{"compound": "87R-silicon carbide", "system": "-1.5% strain applied along the [11̄00] axis", "method": "Tersoff (force field)", "energy relative to the unstrained cell [meV/atom]": 3.305, "uniaxial stress, positive in tension [GPa]": -6.811}
{"compound": "brownmillerite barium indate", "system": "+2% [010] uniaxial strain, lateral dimensions fixed", "method": "r2SCAN", "energy relative to the unstrained cell [meV/atom]": 2.770, "uniaxial stress, positive in tension [GPa]": 2.959}
{"compound": "Ca6MoWO12", "space_group": "R-3", "system": "+3% uniaxial strain along [11-20]", "method": "PET-OMAD-S (machine-learned potential)", "energy relative to the unstrained cell [meV/atom]": 5.307, "uniaxial stress, positive in tension [GPa]": 4.216}
{"compound": "cubic SrVO₃", "space_group": "Pm3̄m", "system": "sheared by +4.5% between the [110] and [001] axes", "method": "LDA", "remark": "doubtful", "energy relative to the unstrained cell [meV/atom]": 8.661, "shear stress [GPa]": 5.702}
{"compound": "InGaAs₂", "space_group": "R3̄m", "system": "+0.75% (112̄0) biaxial strain", "method": "CHGNet 0.3.0 (machine-learned potential)", "energy relative to the unstrained cell [meV/atom]": -7.128, "mean in-plane stress, positive in tension [GPa]": -0.242}
{"compound": "InSiO₃", "space_group": "P3̄1m", "system": "-2% strain applied along the [11̄00] axis", "method": "PET-OMAD-S (machine-learned potential)", "energy relative to the unstrained cell [meV/atom]": 2.918, "uniaxial stress, positive in tension [GPa]": -3.506}
{"compound": "Na2SrBe2F8", "space_group": "R-3m", "system": "+3.6% shear strain between [11-20] and [1-100]", "method": "r2SCAN", "energy relative to the unstrained cell [meV/atom]": -6.053, "shear stress [GPa]": 0.631}
{"compound": "BaPd₂S₄", "space_group": "P2₁/m", "system": "-1.6% (001) biaxial strain", "method": "PET-OMat-S (machine-learned potential)", "energy relative to the unstrained cell [meV/atom]": 2.825, "mean in-plane stress, positive in tension [GPa]": -1.228}